{"formula": "ZrCuGeP", "sg": "P4/nmm, no. 129", "case": "wavelength: 633, thickness: 10", "xc": "r2SCAN meta-GGA", "minimum plasma energy over polarizations [eV]": 1.85, "reflectance at 633 nm [%]": 50, "localized surface plasmon resonance quality factor −ε_1/ε_2 at 633 nm": 0.00, "perceptual lightness L*": 75, "a* (CIE 1976 L*a*b*)": -1, "yellowness (b*)": 2}